With PBE, we obtain for Lu₂Rh₂NiGe₅ (space group No. 72) a lattice constant a of 10.07 Å, a lattice constant b of 11.71 Å and a lattice constant c of 5.880 Å.